Calculated properties

compound & space group & case & theory & remark & result \\
\hline
theta-Al$_2$O$_3$ & - & fluorine-for-oxygen substitution (F$_{O}$), charge 0, spin 1/2, on the O site with 3 Al at a mean 1.79 Å, about Cs symmetry, nucleus: Al with 1 F at 1.81 Å and 5 O at 1.82 to 2.00 Å, 3.51 Å from the atom with the most spin & PBEsol on HSE06 geometries & this charge is never the stable one; the isotropic part lacks core polarization & isotropic ²⁷Al hyperfine coupling a 53.2 MHz; axial ²⁷Al hyperfine coupling b (A∥ = a + 2b) 2.33 MHz \\
monoclinic Ga$_2$O$_3$ & - & carbon-for-oxygen substitution (C$_{O}$), charge 0, at a 3-fold site of O, Cs symmetry & RPBE at r2SCAN's lattice & - & bond length C-O (at the defect) 1.601 Å \\
CaPbZn & P6$_3$/mmc & r2SCAN structure & r2SCAN & - & ballistic conductance per area (across the (0001) plane) 0.0321 ×10¹⁵ S/m²; ballistic conductance per area (across the (10-10) plane) 0.0788 ×10¹⁵ S/m²; ballistic conductance per area (across the (11-20) plane) 0.0809 ×10¹⁵ S/m²; ballistic conductance per area (across the (10-11) plane) 0.0729 ×10¹⁵ S/m² \\
B3-type GaN with Sc at 33.3% cation-site occupancy & - & stress-free, one quasi-random Ga32Sc16N48 cell & PBEsol & not checked against measurements & energy relative to the wurtzite phase 52.8 meV per formula unit \\